First-principles data

crystal  symmetry  case  measured  theory  remark  result
Ga2BaO4  Cc, No. 9  -  -  MACE-MPA-0 (machine-learned potential)  -  ΔH_f -2.37 eV/atom
Li5Cl4Br  Immm, No. 71  +2.4% biaxial strain in the (010) plane  -  GGA-PBEsol  -  maximum distance from Br to its first-shell neighbors 2.731 Å; strain perpendicular to the (010) plane -1.508 %
AlIn2N3  P-3m1, No. 164  at 8 GPa  -  DFT-LDA  -  volume per atom 10.5 Å³ per atom
Nowotny–Juza ZnLiP  -  -2% biaxial strain in the (001) plane  -  mBJ  -  orientationally averaged effective hole mass (harmonic average) 0.309 m_e
PbSiGe2  P-4m2, No. 115  -  -  GGA-PBEsol  -  K_0 56 GPa
CoZrP  F-43m, No. 216  -  -  HSEsol  -  calculated min. direct gap 2.803 eV
TiSi  Cmmm, No. 65  -1% uniaxial strain along [010]  -  MACE-MPA-0 (machine-learned potential)  -  total energy per atom referenced to zero strain 0.160 meV per atom; uniaxial stress σ (positive in tension) -0.341 GPa
Al4Ni3  C2/m, No. 12  -  -  WC  -  electronic DOS in a window of about ±0.2 eV centered on the Fermi energy 0.504 states/eV per atom
NbFeSe4  P-6m2, No. 187  -  -  r²SCAN  -  net magnetic moment μ 0.45 Bohr magnetons per atom
SnSi2Ge3  P3m1, No. 156  -  -  GGA-PBE  doubtful: it includes the strain energy of another functional's geometry  ΔH_f 0.10 eV/atom
AlGaAg2O4  P-6m2, No. 187  +1.6% biaxial strain in the (10-10) plane  -  GGA-PBE  -  c 25.29 Å; density ρ 6.402 g/cc; mean nearest-neighbour (NN) spacing 2.020 Å; minimum distance from Ag to its nearest neighbors 2.154 Å; maximum distance from Ag to its first-shell neighbors 2.160 Å; strain perpendicular to the (10-10) plane -0.911 %
Ga2Se2Te  R3m  -  -  MACE-MPA-0 (machine-learned potential)  doubtful: it includes the strain energy of another functional's geometry  ΔH_f -0.36 eV/atom
TiHf2O6  I4/mmm, No. 139  -  -  GGA-PBEsol  -  unit-cell edge length a 3.500 Å; c 14.84 Å; density ρ 9.149 g/cc; mean nearest-neighbour (NN) spacing 2.134 Å
hcp Cu  -  -  -  r²SCAN  doubtful: it includes the strain energy of another functional's geometry  ΔE vs. FCC 8.48 meV per atom
PtIrW2  Pmm2, No. 25  -  -  GGA-PBEsol  -  transverse wave speed c_T in a polycrystalline solid 3.056 km s⁻¹; Debye temperature from elastic constants 411.3 K
W2Ta3C5  Immm, No. 71  -0.5% biaxial strain in the (001) plane  -  GGA-PBE  -  unit-cell edge length a 3.111 Å; unit-cell parameter b 4.411 Å; c 15.79 Å; density ρ 14.87 g/cc; mean nearest-neighbour (NN) spacing 2.203 Å; minimum distance from W to its nearest neighbors 2.198 Å
stannite SnZnAg2Te4  -  -4.5% uniaxial strain along [001]  -  GGA-PBEsol  -  volume per atom 30.8 Å³ per atom
Cr10BGe6  P-31m  -  -  GGA-PBE  -  ΔH_f -0.04 eV/atom
ZrHf7N8  P-6m2, No. 187  -  -  GGA-PBEsol  -  ΔH_f -1.95 eV/atom
SnPd2Ag  F-43m, No. 216  -  -  r²SCAN  doubtful: it includes the strain energy of another functional's geometry  ΔH_f -0.25 eV/atom
tetragonal WO3  P4/nmm, No. 129  -  WO3 (P21/c): formation enthalpy = -201.45 kcal/mol, or -2.1839 eV/atom (298 K, yellow form)  GGA-PBEsol  doubtful: it includes the strain energy of another functional's geometry  ΔH_f -2.18 eV/atom
MoWS2Se2  -  two-dimensional crystal  -  GGA-PBEsol  -  lowest zone-center optical phonon frequency (negative if imaginary) 116.5 cm⁻¹
PdPtNb6  P4/mmm, No. 123  -1% biaxial strain in the (110) plane  -  PET-OMAD-S (machine-learned potential)  -  total energy per atom referenced to zero strain 2.485 meV per atom; mean biaxial stress (tension positive) -2.344 GPa
rock-salt NiO  -  -  ordered moment = 2 μB (rock salt, for Ni)  GGA-PBEsol  not the ground state  electronic DOS in a window of about ±0.2 eV centered on the Fermi energy 0.886 states/eV per atom; mean Fermi speed 3.660 10⁵ m/s; spin polarization near the Fermi level -20.88 %; largest on-site spin moment 0.912 μ_B